Simulation summary

formula & space group & system & functional & density of states within about 0.4 eV of the Fermi level [states/eV per atom] & spin polarisation near the Fermi level [%] & largest spin moment on one atom [μB] \\
\hline
Pt$_2$Co$_9$Fe & P3m1 & (11-20) plane strained biaxially by +2% & TM & 0.899 & -63.32 & 2.745 \\